Computed values

Crystal & Symmetry & System & Functional & Remark & Result \\
\hline
AlI adsorbed on the Al-terminated Al$_3$Ta(110) surface precovered with 17.2 Al atoms/nm² & - & 1.4 nm² cell & rev-vdW-DF2 & - & net Bader charge on the adsorbate -0.21 e; work function change on adsorption 0.32 eV; highest harmonic wavenumber of the adsorbate 358 cm-1 \\
one Ta atom adsorbed on the Rh(111) slab with an applied equibiaxial tensile strain of 1.5% & - & - & r²SCAN+rVV10 & this method missed its lab check on metal adatoms; the slab's magnetism may be an artefact & adsorption energy from the free atom (negative if bound) -8.218 eV \\
reaction Ni(iPr-dad)2* → Ni(CH3CH(CH3)NCHCHNC(CH3)CH3)(iPr-dad)* + H* on Al/Ni-terminated NiAl(110) precovered with 8.5 H per nm² & - & 1.64 nm² cell, iPr-dad: 1,4-diisopropyl-1,4-diazabutadiene & r²SCAN+rVV10//rev-vdW-DF2 & the same calculation in rev-vdW-DF2 missed its lab check on clean surfaces' barriers; any barrier to entering the layer is left out & energy of the transition state relative to the gas-phase reactant -0.48 eV \\
Ir–acac bond scission in Ir(acac)(CO)$_2$* yielding Ir(CO)$_2$* + acac* on Ir(211) precovered by 5.5 H per nm² & - & 1.82 nm² cell, acac: acetylacetonate & harmonic transition-state theory on RPBE//rev-vdW-DF2 & may be too fast, as any rise to the separated fragments isn't counted & log10 of the reaction probability per collision from the gas (300 °C, if the layer doesn't block it) -2.2 \\
ordered Hf$_{0.5}$Zr$_{0.5}$O$_2$ & Pc & La–vacancy complex ($\mathrm{La_{Hf}}$–$\mathrm{V_{O}}$), polar orthorhombic phase, Hf and Zr in alternate (001) planes, charge -2, spin 1/2, on the O site with 2 Hf and 1 Zr at a mean 2.11 Å, about C1 symmetry, nucleus: Zr with 6 O at 2.05 to 2.38 Å, 5.06 Å from the atom with the most spin & PBEsol on HSE06 geometries & - & net spin on the atom (in its Voronoi cell) 0.034 electrons \\
SiClI(ads) → SiCl(ads) + I(ads) on tetragonal MoSi$_2$(110) (Mo/Si termination) & - & - & harmonic transition-state theory on optB88-vdW//rev-vdW-DF2 & the same calculation in rev-vdW-DF2 missed its lab check on barriers; no saddle, as the path falls straight to the products & log10 of the forward rate constant in s⁻¹ (200 °C) 11.0; log10 of the forward rate constant in s⁻¹ (300 °C) 11.3; log10 of the forward rate constant in s⁻¹ (400 °C) 11.5; log10 of the backward rate constant in s⁻¹ (300 °C, per site at unit coverages) 10.0 \\
amorphous Ga-Zn oxide (Ga:Zn = 1:2) & - & O atom (neighbours Ga at 1.86 Å (which has 4 O), Ga at 1.91 Å (3 O), Zn at 1.99 Å (4 O); 2.02 Å from the defect) at an O vacancy (charge 0; the missing O was bonded to 1 Ga and 3 Zn; nearest metals Ga at 1.4 Å, Zn at 2.0 Å, Zn at 2.4 Å, Zn at 2.5 Å and Ga at 3.4 Å) & HSE06 ΔSCF on r²SCAN geometries & not checked against measurements; a learned potential made the glass; includes a lasting rearrangement of the glass & core-level O 1s binding-energy shift (relative to its element's mean in the defect-free film) -0.38 eV \\
wurtzite BeO & P63mc & B on Be's site, charge -3, C1 symmetry & RPBE at r²SCAN's lattice & - & bond length B-O (at the defect) 1.414 Å \\
amorphous Ga-Zn oxide (Ga:Zn = 1:5) & - & O atom (bonded to 4 Zn; 3.11 Å from the defect) at an O vacancy holding one H (charge +1; as H on metal; the missing O was bonded to 1 Ga and 2 Zn; nearest metals Zn at 1.7 Å, Zn at 1.9 Å, Ga at 2.4 Å, Zn at 2.8 Å and Zn at 2.8 Å) & HSE06 on r²SCAN geometries & such values missed their lab check; a learned potential made the glass; the sign means little, as η is near 1 & quadrupole coupling C_Q of ¹⁷O 2.28 MHz \\
Mn at the Σ9 (221)[1$\bar{1}$0] symmetric tilt boundary in body-centred cubic Mo & - & substituting for Mo, 3.36 solute atoms per nm² & PBEsol + Landauer transport & the same calculation in r2SCAN missed its lab check on pure metals' clean boundaries; the functionals differ widely on the added resistance; what a magnetic solute adds depends strongly on the functional; the functionals differ on the solute's moment; may not be converged; its magnetic state is unsure & specific resistance added to the clean boundary's -0.088 fΩ m²; specific resistance 0.758 fΩ m²; mean electron reflection probability 48.4 %; Landauer conductance per area 0.6386 ×10¹⁵ S/m² \\
bare Si(100), with buckled dimers (p(2×2)) & - & band of the rock of CH3 bonded to C (mixed with the C-C stretch of CH3 bonded to C; rock of CH3 bonded to N; the lower in wavenumber of 2 such; 3 modes per cell) at the reacting site after the step Hf(NEtMe)4 → Hf(NEtMe)3* + NEtMe*, 1.2 nm² cell & r²SCAN+rVV10 & the product may have lower forms & harmonic wavenumber of the band's lowest mode 1068 cm-1; harmonic wavenumber of the band's highest mode 1102 cm-1 \\
reaction Ru(C2H5)Cp(CO)2* → RuCp(CO)2* + C2H5* on Ru(0001) precovered with 7.5 NH per nm² & - & 1.59 nm² cell & harmonic transition-state theory on optB88-vdW//rev-vdW-DF2 & the same calculation in rev-vdW-DF2 missed its lab check on clean surfaces' barriers; the layer has a lower arrangement that the search missed; may be too fast, as any rise to the separated fragments isn't counted & log10 of the forward rate constant in s⁻¹ (200 °C) 1.6; log10 of the forward rate constant in s⁻¹ (300 °C) 3.6; log10 of the forward rate constant in s⁻¹ (400 °C) 5.0 \\
amorphous In-Ga-Zn oxide (In:Ga:Zn = 3:1:2) & - & Ga atom (bonded to 5 O; 3.90 Å from the defect) at an O vacancy with one H 3.3 Å away (charge -1; as H on metal; the missing O was bonded to 3 In and 1 Zn; the metals nearest to the vacant site are In at 1.7 Å, In at 2.1 Å, In at 2.5 Å, In at 2.7 Å and Zn at 3.7 Å) & DFT-r2SCAN & not checked against measurements; a learned potential made the glass; it may ionize in a larger cell; metals trap two of the electrons, and in HSE06 such forms are almost never as stable as charge +1; without the cell's charged background, about 0.2 eV higher per unit of positive charge; with the core hole its sign may differ & initial-state Ga 1s binding-energy shift (relative to its element's mean in the defect-free film) 0.07 eV; initial-state Ga 1s binding-energy shift (relative to the same atom without the defect) 0.01 eV \\
In-Ga-Zn oxide (amorphous, 2:1:2 metal atomic ratio) & - & O atom (bonded to 3 In and 1 Zn; 2.73 Å from the defect) at an O vacancy holding one H (charge +1; as H on metal; the missing O was bonded to 2 In and 1 Zn; nearest metals In at 2.0 Å, Zn at 2.1 Å, In at 2.1 Å, Zn at 2.9 Å and Ga at 3.6 Å) & DFT-r2SCAN & such values missed their lab check; a learned potential made the glass & quadrupole coupling C_Q of ¹⁷O -1.76 MHz; field-gradient asymmetry η 0.57 \\
TiN(111) with a complete NH monolayer at the would-be N positions & - & C atom (in C4H10AlO; bonded to 3 H and C; one of 2 alike) of the adsorbed product of the step N-H* + AlMe2(OiPr) → N-AlMe(OiPr)* + CH4, coverage 1.08 per nm² & r²SCAN on r²SCAN+rVV10 geometries & an idealized termination; the product may have lower forms & Bader charge of C (ground state) 0.03 e; range of the initial-state C 1s shifts over the like atoms (highest less lowest) 0.12 eV \\
gaseous Fe(C4H6)(CO)2 & - & name: (butadiene)dicarbonyliron & binary-encounter-Bethe (BEB) theory on G0W0 levels//ωB97X-D3(BJ) & not checked against measurements; a ground state's spin is unsure & total electron-impact ionization cross section at 8 eV 0.0786 Å²; total electron-impact ionization cross section at 10 eV 0.701 Å²; total electron-impact ionization cross section at 12 eV 1.54 Å²; total electron-impact ionization cross section at 15 eV 3.17 Å²; total electron-impact ionization cross section at 20 eV 7.03 Å²; total electron-impact ionization cross section at 30 eV 13.3 Å² \\